{"formula": "cubic In₂Cu", "sg": "Fm3̄m", "case": "pressure: 20 GPa, input structure: I4/mmm", "xc": "DFT-PBEsol", "N(E) within ~0.2 eV of EF [states/eV per atom]": 0.262, "Fermi-surface average of vF [10⁵ m/s]": 13.43, "relative enthalpy ΔH vs. the Fm3̄m polymorph [meV/atom]": 0.00}
{"formula": "Zr3Co3Ge2Si", "sg": "P-6", "case": "on the lattice of Ti3Co3Ge2Si", "xc": "DFT-PBEsol", "N(E) within ~0.2 eV of EF [states/eV per atom]": 0.625}